Calculated properties

Crystal	Symmetry	Functional	Remark	max. atomic moment [μB]	Saturation magnetisation μ_0M_s [T]	Lowest energy among non-FM spin configurations, referenced to FM [meV per magnetic atom]
magnesium iron vanadium oxide (MgFe5V6O24)	P-1, #2	r2SCAN+U	the magnetic order is undecided	3.98	0.11	-19
copper niobium fluoride (CuNbF8)	P2/c, #13	r2SCAN	the magnetic order is undecided	1.21	0.18	0.0